Simulation summary

Within rev-vdW-DF2//r2SCAN+rVV10, the etch step (*Si)(*SiH)2SiH + MeOH(g) → (*Si)(*SiH)2Si(OCH3) + H2(g) (MeOH replacing H) on H/Si(110) at a coverage of one H on every top-layer Si atom (1.25 nm² cell) (remark: r2SCAN+rVV10 missed its lab check on barriers) is found to have an activation energy Ea with respect to the adsorbed reactant state of 1.45 eV, a TS energy relative to isolated reactants of 1.24 eV, a transition-state energy relative to the adsorbed products of 2.02 eV and an overall Ea (max. rise from any state to a later one, incl. desorption) of 1.45 eV. The reaction O-H* + SiMe3Cl + H2O → O-SiMe3* + HCl + H2O (first ligand exchange) on α-cristobalite SiO2(101) with 4.9 single silanols per nm² (1.63 nm² cell) was studied in RPBE//r2SCAN+rVV10 (remark: r2SCAN+rVV10 missed its lab check on barriers), where its energy barrier measured from the adsorbed state equals 1.49 eV, its ETS relative to separated reactants equals 1.28 eV and its reverse reaction barrier measured from an intermediate equals 1.08 eV.